Calculated properties

reaction Ru(CH2CHCHCH2)(PhEt)* → Ru(cyclo[C(CH2CH2)CHCHCHCHCH])(CH2CHCHCH2)* + H* on Ru(10-15), PhEt: ethylbenzene; harmonic transition-state theory on optB88-vdW//rev-vdW-DF2 (remark: the same calculation in rev-vdW-DF2 missed its lab check on barriers; DFT didn't follow the whole path; further bonds break past the saddle); log10 of the forward rate constant in s⁻¹ (200 °C): 4.0; log10 of the forward rate constant in s⁻¹ (300 °C): 5.3; log10 of the forward rate constant in s⁻¹ (400 °C): 6.3; log10 of the reaction probability per collision from the gas (300 °C): 0.0